Formula; Space group; System; Functional; Remark; Result
PdBaO3; #12; (100) surface, 19.5-Å-thick slab; r2SCAN; -; electron affinity 2.26 eV
Y3LaO6; R-3; -; TM; -; CBM effective mass 0.47 m_0
BaMgAg; Pnma; (001) surface, 4.5 Å film; HSE06; -; density of states N(E) averaged over approximately E_F ± 0.2 eV 0.748 states/eV per atom
LuLiSTe; #156; (11-20) surface, 6.1-Å-thick slab; HISS+SOC; -; computed bandgap 2.82 eV
VAg3S3Se; #160; neutral point defect Vac_Ag, 32-atom cell, μ_i = μ_i(pure element); r2SCAN; doubtful: it includes the strain energy of another functional's geometry; formation enthalpy 0.52 eV
Mo3TiS7Se; #6; neutral point defect V_S (site 3 of 7), 24-atom cell, μ_i = μ_i(pure element); rVV10; -; formation enthalpy 2.37 eV
In3Fe2Sr; #63; point defect Ru_Fe, substituted fraction x = 1/8; r2SCAN; not the ground state; "density of states N(E) averaged over approximately E_F ± 0.4 eV 0.540 states/eV per atom; spin polarisation of the electronic states near the Fermi level -27.05 %; total spin magnetic moment of the cell 18.56 μ_B; maximum atom-resolved spin moment 2.902 μ_B"
PtZr2Si2; #12; point defect Hf_Zr, substituted fraction x = 1/14; PBEsol; doubtful: it relaxed to a cell whose proportions differ from the given one's by over 8%; substitutional energy 0.26 eV